Calculated properties

- InGaZnO4, recoiling O atom, layered, Ga/Zn-ordered structure, axes b < a < c, bonded to 3 In and 1 Zn, 182-atom cell at 0 K, kicked along [0.04 1 0.49], 31° from pointing at a bonded neighbour, on a line that passes 1.1 Å from the O atom 2.6 Å ahead, one trajectory after a recoil of 20.6 eV: r2SCAN (remark: not checked against measurements) energy stored in the relaxed damage 5.98 eV
- WSe2, recoiling Se atom, 2H polytype, bonded to 3 W, 150-atom cell at 0 K, at r2SCAN+rVV10's lattice, kicked about 3° off [000-1], 128° from pointing at a bonded neighbour, on a line that passes 0.2 Å from the W atom 4.9 Å ahead, one trajectory after a recoil of 46.9 eV: RPBE on r2SCAN geometries (remark: not checked against measurements; run without spin, though a magnetic state lies lower) energy stored in the relaxed damage 8.09 eV